Calculated properties

Within HSEsol, the Mg-As pair (Mg_Si–As_Si) in low quartz (SiO2) (in its lowest form at each charge) (remark: not checked against measurements) is found to have a relaxation volume ΔV_rel of the -1 charge state, Fermi energy at the valence band edge of 12.5 Å³, a relaxation volume in charge state -1 with the Fermi level at the conduction band minimum of -4.1 Å³, a dΔE_f/dε for (001) in-plane biaxial strain (positive in tension), q = -1, ε_F = 0 at the VBM of -58 meV/%, a lowest slope of formation energy vs. tensile strain among defect orientations, uniaxial stress along [100], charge -1, Fermi level at the valence band maximum of -50 meV/% and a formation energy change per unit tensile strain under [100] uniaxial stress, highest value over orientations, q = -1, E_F at the valence band maximum of 15 meV/%.
Within HSE06, N on O's site next to Ta on Zr's site in monoclinic ZrO2 in P21/c (in its lowest form at each charge) (remark: not checked against measurements) is found to have a relaxation volume ΔV_rel of the 0 charge state of -2.9 Å³, a formation energy sensitivity to equibiaxial tensile strain in the (001) plane for the defect with charge 0, ∂E_form/∂ε of 66 meV/% and a strain coefficient of the formation energy for uniaxial stress along [100], tension positive, charge state q = 0 of 17 meV/%.
Tc on Ga's site in zinc-blende GaP in F-43m (in its lowest form at each charge) was studied in DD-r²SCAN (remark: not checked against measurements), where its relaxation volume ΔV_rel of the -1 charge state, Fermi energy at the valence band edge equals -2.1 Å³, its relaxation volume in charge state -1 with the Fermi level at the conduction band minimum equals 0.8 Å³, its dΔE_f/dε for (001) in-plane biaxial strain (positive in tension), q = -1, ε_F = 0 at the VBM equals 14 meV/%, its lowest slope of formation energy vs. tensile strain among defect orientations, uniaxial stress along [110], charge -1, Fermi level at the valence band maximum equals -10 meV/% and its formation energy change per unit tensile strain under [110] uniaxial stress, highest value over orientations, q = -1, E_F at the valence band maximum equals 23 meV/%.
Ga on Zn's site next to a vacancy of Zn in wurtzite ZnO in P63mc (in its lowest form at each charge) was studied in HSE06 (remark: not checked against measurements), where its relaxation volume ΔV_rel of the -1 charge state, Fermi energy at the valence band edge equals 0.6 Å³, its relaxation volume in charge state -1 with the Fermi level at the conduction band minimum equals -2.0 Å³, its dΔE_f/dε for (001) in-plane biaxial strain (positive in tension), q = -1, ε_F = 0 at the VBM equals -13 meV/% and its dE_f/dε (uniaxial stress ∥ [100], tensile ε > 0, q = -1, E_F = E_VBM) equals -4 meV/%.
Be on Al's site next to a vacancy of N in wurtzite AlN in P63mc (in its lowest form at each charge) was studied in DD-r²SCAN (remark: not checked against measurements), where its relaxation volume ΔV_rel of the 0 charge state equals -4.7 Å³, its formation energy sensitivity to equibiaxial tensile strain in the (001) plane for the defect with charge 0, ∂E_form/∂ε equals 65 meV/%, its lowest slope of formation energy vs. tensile strain among defect orientations, uniaxial stress along [100], charge 0 equals -1 meV/% and its strain derivative of the defect formation energy for uniaxial stress along [100] (tensile strain positive), charge state 0, maximum over defect orientations equals 71 meV/%.
Within HSE06, the Na-Cl pair (Na_Zn–Cl_S) in zinc-blende ZnS in F-43m, cubic (in its lowest form at each charge) (remark: not checked against measurements) is found to have a relaxation volume ΔV_rel of the 0 charge state of 15.8 Å³, a formation energy sensitivity to equibiaxial tensile strain in the (001) plane for the defect with charge 0, ∂E_form/∂ε of -61 meV/%, a lowest slope of formation energy vs. tensile strain among defect orientations, uniaxial stress along [110], charge 0 of -32 meV/% and a strain derivative of the defect formation energy for uniaxial stress along [110] (tensile strain positive), charge state 0, maximum over defect orientations of -30 meV/%.
Within HSE06, the Au-Al pair (Au_Si–Al_Si) in Si-I (in its lowest form at each charge) is found to have a relaxation volume ΔV_rel of the -1 charge state, Fermi energy at the valence band edge of 7.1 Å³, a relaxation volume in charge state -1 with the Fermi level at the conduction band minimum of 9.9 Å³, a biaxial strain coefficient of the defect formation energy ((001) plane, tensile positive), lowest value over all orientations, charge state -1, Fermi energy at the valence-band edge of -97 meV/%, a biaxial strain coefficient of the defect formation energy ((001) plane, tensile positive), highest value over all orientations, charge state -1, Fermi energy at the valence-band edge of -33 meV/%, a lowest slope of formation energy vs. tensile strain among defect orientations, uniaxial stress along [110], charge -1, Fermi level at the valence band maximum of -124 meV/% and a formation energy change per unit tensile strain under [110] uniaxial stress, highest value over orientations, q = -1, E_F at the valence band maximum of 33 meV/%.
Within r²SCAN, the Hf-F pair (Hf_Al–F_O) in theta-Al2O3 (in its lowest form at each charge) (remark: not checked against measurements) is found to have a relaxation volume ΔV_rel of the -1 charge state, Fermi energy at the valence band edge of 15.2 Å³ and a relaxation volume in charge state -1 with the Fermi level at the conduction band minimum of 8.0 Å³.
Within DD-r²SCAN, the Sb-As pair (Sb_Ge–As_Ge) in tetragonal GeO2 (in its lowest form at each charge) (remark: the pair may not be bound; not checked against measurements) is found to have a relaxation volume ΔV_rel of the +2 charge state, Fermi energy at the valence band edge of 6.2 Å³, a relaxation volume in charge state +2 with the Fermi level at the conduction band minimum of 22.9 Å³, a dΔE_f/dε for (001) in-plane biaxial strain (positive in tension), q = +2, ε_F = 0 at the VBM of -122 meV/% and a dE_f/dε (uniaxial stress ∥ [100], tensile ε > 0, q = +2, E_F = E_VBM) of -32 meV/%.
The Ta-C pair (Ta_Hf–C_O) in polar orthorhombic HfO2 in Pca21, orthorhombic (in its lowest form at each charge) was studied in r²SCAN (remark: not checked against measurements), where its relaxation volume ΔV_rel of the -3 charge state, Fermi energy at the valence band edge equals 10.7 Å³, its relaxation volume in charge state -3 with the Fermi level at the conduction band minimum equals 5.4 Å³, its dΔE_f/dε for (001) in-plane biaxial strain (positive in tension), q = -3, ε_F = 0 at the VBM equals -119 meV/% and its dE_f/dε (uniaxial stress ∥ [100], tensile ε > 0, q = -3, E_F = E_VBM) equals -9 meV/%.
Within GGA-PBEsol, interstitial He in zinc-blende InP in F-43m (in the lowest form on its migration path) (remark: a rival form or path lies close; the same calculation in r2SCAN missed its lab check) is found to have a relaxation volume ΔV_rel of the 0 charge state of 3.8 Å³.